Simulation summary

GaAl2N3 (space group Cc), N on Ga's site; r²SCAN with HSE06 band edges; trap level E_t − E_v (+/2+) 1.14 eV; trap depth E_c − E_t (+/2+) 3.43 eV; trap level E_t − E_v (0/+) 2.17 eV; donor ionization energy (0/+) 2.39 eV; acceptor ionization energy (−/0) 2.53 eV; trap depth E_c − E_t (−/0) 2.04 eV
CaZrS₃O₁₂ (space group R3c), oxygen vacancy (VO), 18b lattice site, (x, y, z) = (0.03, 0.21, 0.56), growth limit where this defect forms most easily; r²SCAN with HSE06 band edges (remark: further charges may be stable); defect formation energy at the valence band maximum (q = +1) -1.10 eV; defect formation energy at the valence band maximum (q = 0) 0.60 eV